First-principles data

[r2SCAN+rVV10] fluorinated m-HfO₂(1̄11), F areal density 18.3 × 10¹⁴ cm⁻², ligand transfer F* + AlCl(CH3)2 → CH3* + AlFCl(CH3), which hands CH3 to a top Hf atom (originally bonded to 5 F and 3 O; already with 1 CH3 in place of as many F), 1.31 nm² cell (remark: this method missed its lab check on barriers; a higher saddle may lie on the way; a lower path may exist; a surface atom is also pulled from its site; the barrier may be largely the molecule's release from another site; the starting surface has a lower form; the surface is metastable, as it has a lower form): barrier height measured from the adsorbed state = 1.44 eV, transition state energy with respect to the separated reactants = -0.08 eV, reverse barrier height referenced to the adsorbed products = 0.96 eV
[harmonic transition-state theory on r2SCAN+rVV10//rev-vdW-DF2] reaction Ru(tmm)* → Ru(CH2C(CH)CH2)* + H* on Ru/Si-terminated CsCl-type RuSi(110), tmm: trimethylenemethane (remark: the same calculation in rev-vdW-DF2 missed its lab check on barriers): log10(k1/s⁻¹), forward step, T = 200 °C = 2.3, log10(k1/s⁻¹), forward step, T = 300 °C = 4.1, log10(k1/s⁻¹), forward step, T = 400 °C = 5.4, log10 kb (s⁻¹ per site, unit coverages) at 300 °C = 5.7
[ωB97X-D3(BJ)] gaseous B(CH2SiMe3)Cl2⁺, doublet, cation of: dichloro(trimethylsilylmethyl)borane: r(B-C) (center to ligand) = 1.577 Å, length of the shortest bond between central B and ligand Cl = 1.718 Å, maximum B–Cl distance (central atom to ligand) = 1.765 Å, min ∠C-B-Cl = 117 degrees, maximum C-B-Cl angle = 123 degrees, Cl-B-Cl bond angle = 120 degrees
[ωB97M(2) with measured sublimation enthalpies and rev-vdW-DF2's formation energy of the solid] reaction 2 Ni(tmeda)Cl2(g) + 4 SiHCl3(g) → Ni2Si(s) + 2 tmeda(g) + 3 SiCl4(g) + 4 HCl(g), tmeda: tetramethylethylenediamine (remark: the same calculation in ωB97M-V missed its lab check): ΔH_298K for the reaction = 1.23 eV
[transition-state theory on r2SCAN+rVV10] hydroxylated ZrO₂(1̄11) in the monoclinic phase, with 4.5 bridging OH/nm², tetrakis(ethylmethylamido)hafnium adsorbed, 1.33 nm² cell, gas at 10 Pa (remark: not checked against measurements; includes a rearrangement of the surface): log10(equilibrium coverage) of the molecularly adsorbed species at 250 °C, as a fraction of sites and with reactions neglected = -0.2
[harmonic transition-state theory on r2SCAN+rVV10//rev-vdW-DF2] the reaction NH2NH* → NH2* + NH* on Mo(110) (remark: the same calculation in rev-vdW-DF2 missed its lab check on barriers): log10(k1/s⁻¹), forward step, T = 200 °C = 8.9, log10(k1/s⁻¹), forward step, T = 300 °C = 9.8, log10(k1/s⁻¹), forward step, T = 400 °C = 10.4, log10 kb (s⁻¹ per site, unit coverages) at 300 °C = -13.2
[r2SCAN meta-GGA] H interstitial in amorphous Ga-Zn-O (Ga:Zn = 1:5), mean over O sites bonded to 2 Ga + 1 Zn (remark: a learned potential made the glass; not checked against measurements): relative site energy versus the average O site (q = +1) = 0.21 eV
[harmonic transition-state theory on optB88-vdW//rev-vdW-DF2] the reaction (Cp)* → cyclo[CCHCHCHCH]* + H* on Al/Sc-terminated Al3Sc(111) (remark: the same calculation in rev-vdW-DF2 missed its lab check on barriers): log10(k1/s⁻¹), forward step, T = 200 °C = -3.2, log10(k1/s⁻¹), forward step, T = 300 °C = -0.4, log10(k1/s⁻¹), forward step, T = 400 °C = 1.6, log10 kb (s⁻¹ per site, unit coverages) at 300 °C = 0.0